Computed values

* triclinic CuCo2As2O8 in P-1, Ge at the As position (Ge_{As}), 1 in 8: PBEsol M_tot per cell 29 μB, maximum spin magnetic moment on a single atom 2.632 μB
* orthorhombic Cs4Au2AsBi in Amm2, Sn at the Bi position (Sn_{Bi}), 1 in 4: r²SCAN+D3(BJ)-ATM M_tot per cell 1 μB, maximum spin magnetic moment on a single atom 0.193 μB
* CsFeS2O8 in P-3, neutral S vacancy, 36-atom cell: optPBE-vdW (remark: not the ground state) M_tot per cell 13 μB, maximum spin magnetic moment on a single atom 3.998 μB
* monoclinic LiH3NI in P21, neutral vacancy on the H sublattice (V_{H}) (site 1 of 3), 24-atom cell: r²SCAN+D3(BJ)-ATM M_tot per cell 1 μB
* 4H-tin disulfide in P63mc, Mo at the Sn position (Mo_{Sn}), 1 in 8: MGGAC M_tot per cell 2.033 μB, maximum spin magnetic moment on a single atom 1.626 μB
* monoclinic Ba5B4O10F2 in C2/c, Be at the B position (Be_{B}) (site 2 of 2), 1 in 8: LDA M_tot per cell 1 μB, maximum spin magnetic moment on a single atom 0.407 μB
* LiBa4Ta3O12 in Im-3m, neutral Li-on-Ta antisite, 40-atom cell: PBEsol+SOC M_tot per cell 3.956 μB, maximum spin magnetic moment on a single atom 0.652 μB, largest absolute orbital contribution to an atom's magnetic moment 0.018 μB
* tetragonal Ba2CdH6 in I4/mmm, neutral vacancy on the H sublattice (V_{H}) (12-fold site), 45-atom cell: r²SCAN M_tot per cell 1 μB, maximum spin magnetic moment on a single atom 0.037 μB
* rock salt strontium oxide in Fm-3m, W at the Sr position (W_{Sr}), 1 in 16: rev-vdW-DF2 M_tot per cell 2 μB, maximum spin magnetic moment on a single atom 1.830 μB
* MgO2 in Pa-3, Na substituting for Mg, 1 in 16: rev-vdW-DF2 M_tot per cell 0.978 μB, maximum spin magnetic moment on a single atom 0.060 μB
* LiO in P42/mnm, neutral H interstitial, 32-atom cell: r²SCAN+D3(BJ) (remark: doubtful) M_tot per cell 1 μB
* hexagonal ordered GaSe0.75S0.25 in P-6m2, neutral Ga antisite on the Se site (Ga_{Se}) (site 3 of 3), 48-atom cell: r²SCAN+D3(BJ) (remark: doubtful: the moment doesn't fit the electron count, so bands are partly filled on this k-mesh) M_tot per cell 0.750 μB, maximum spin magnetic moment on a single atom 0.111 μB
* monoclinic Ga3Al4BN8 in Cm, Sn at the Ga position (Sn_{Ga}) (site 2 of 2), 1 in 12: r²SCAN+rVV10 M_tot per cell 1 μB, maximum spin magnetic moment on a single atom 0.118 μB
* titanium dioxide-II, Na at the Ti position (Na_{Ti}), 1 in 8: PBEsol M_tot per cell 3 μB, maximum spin magnetic moment on a single atom 0.561 μB
* triclinic K3BiO4 in P-1, neutral vacancy on the K sublattice (V_{K}) (site 1 of 3), 32-atom cell: r²SCAN+D3(BJ) M_tot per cell 1 μB, maximum spin magnetic moment on a single atom 0.567 μB
* NaLaC2O6 in Pmc21, Ba substituting for La, 1 in 4: TASK M_tot per cell 1 μB, maximum spin magnetic moment on a single atom 0.143 μB
* Sr4Te3 in R-3m, neutral Sr vacancy (6-fold site), 28-atom cell: AM05 (remark: doubtful: the moment doesn't fit the electron count, so bands are partly filled on this k-mesh) M_tot per cell 1.56 μB, maximum spin magnetic moment on a single atom 0.025 μB
* ZnTiN2 in I-42d, C substituting for N, 1 in 16: vdW-DF2 M_tot per cell 1 μB, maximum spin magnetic moment on a single atom 0.507 μB
* tetragonal In2Al3As4Sb in I-4m2, neutral Al antisite on the As site (Al_{As}) (site 1 of 2), 30-atom cell: r²SCAN (remark: doubtful: the moment doesn't fit the electron count, so bands are partly filled on this k-mesh) M_tot per cell 0.690 μB, maximum spin magnetic moment on a single atom 0.089 μB
* beta-iron disilicide, Cu at the Si position (Cu_{Si}) (site 1 of 2), 1 in 16: BEEF-vdW (remark: doubtful: the moment doesn't fit the electron count, so bands are partly filled on this k-mesh) M_tot per cell 2.029 μB, maximum spin magnetic moment on a single atom 0.901 μB
* ScSb3Se4Te2 in P1, neutral Sb vacancy (site 3 of 3), 30-atom cell: r²SCAN+D3(BJ) (remark: doubtful: the moment doesn't fit the electron count, so bands are partly filled on this k-mesh) M_tot per cell 0.646 μB, maximum spin magnetic moment on a single atom 0.144 μB
* B-V2O5 in C2/c, Re substituting for V, 1 in 8: r²SCAN+D3(BJ) M_tot per cell 2 μB, maximum spin magnetic moment on a single atom 0.592 μB
* MgZnGa4O8 in C2/m, neutral Ga vacancy (4-fold site), 28-atom cell: HSE06 M_tot per cell 3 μB, maximum spin magnetic moment on a single atom 0.673 μB
* orthorhombic PdF4 (palladium tetrafluoride) in Fdd2, O at the F position (O_{F}) (1-fold site), 12.5% O: PBEsol M_tot per cell 1 μB, maximum spin magnetic moment on a single atom 0.804 μB
* α-bismuth selenide, Ni at the Bi position (Ni_{Bi}), 1 in 14: r²SCAN+rVV10 (remark: doubtful: the moment doesn't fit the electron count, so bands are partly filled on this k-mesh) M_tot per cell 1.506 μB, maximum spin magnetic moment on a single atom 1.362 μB
* Cs2Sb in Pnma, neutral Cs vacancy (11-fold site), 48-atom cell: TM M_tot per cell 0.993 μB
* trigonal Hf3Zr2S9Se in P3m1, neutral vacancy on the S sublattice (V_{S}) (site 8 of 9), 45-atom cell: rVV10 (remark: doubtful) M_tot per cell 0.149 μB, maximum spin magnetic moment on a single atom 0.022 μB
* SrSiO3 in Pm-3m, Ta substituting for Sr, 1 in 7: BEEF-vdW (remark: doubtful: the moment doesn't fit the electron count, so bands are partly filled on this k-mesh) M_tot per cell 1.86 μB, maximum spin magnetic moment on a single atom 1.500 μB
* Ag2ZnSnS4 in I-42m, W substituting for Sn, 1 in 4: PBEsol (remark: doubtful: the moment doesn't fit the electron count, so bands are partly filled on this k-mesh) M_tot per cell 1.242 μB, maximum spin magnetic moment on a single atom 0.597 μB
* Pb4F7I in Cmcm, neutral F vacancy (11-fold site), 24-atom cell: r²SCAN+rVV10 M_tot per cell 1 μB, maximum spin magnetic moment on a single atom 0.072 μB
* monoclinic GdTaO4 (gadolinium tantalate) in P2/c, Ti at the Ta position (Ti_{Ta}), 1 in 4: vdW-DF2 M_tot per cell 27 μB, maximum spin magnetic moment on a single atom 6.739 μB
* triclinic ZnMnSiO5 in P-1, Ta at the Mn position (Ta_{Mn}) (site 1 of 2), 1 in 4: HSE06 (remark: not the ground state) M_tot per cell 10 μB